Calculated properties

At the rev-vdW-DF2 level, SnGeO2 [Cmc2_1, no. 36] shows a cell parameter a of 4.704 Å, a cell length b of 4.902 Å, a lattice parameter c of 11.45 Å, a ρ of 5.617 g cm⁻³, a mean nearest-neighbour distance of 1.984 Å and a distance from tin to the closest atom in its first coordination shell of 2.150 Å.
At the PBE+D3(BJ) level, CuAlI3Br [Cm, no. 8] (at 1 GPa) shows a cell parameter a of 12.84 Å, a cell length b of 3.865 Å, a lattice parameter c of 6.899 Å, a ρ of 5.439 g cm⁻³, a mean nearest-neighbour distance of 2.650 Å and a longest Cu bond length in the first coordination shell of 2.809 Å.
At the LDA level, a sheet of Hf2TiSe6 (+2% uniaxial strain in its plane, at right angles to a shortest lattice vector, other dimensions held) shows a calculated bandgap of 0.00 eV.
At the PBEsol level, Cd4HgTe5 [R3m, no. 160] shows a formation energy of -0.33 eV/atom.